DFT results

## La2TiMn3B4 in C222
r2SCAN meta-GGA results
remark: doubtful: it includes the strain energy of another functional's geometry
energy of mixing from LaMn2B2 and LaTi2B2 in the I4/mmm structure: 48.32 meV/atom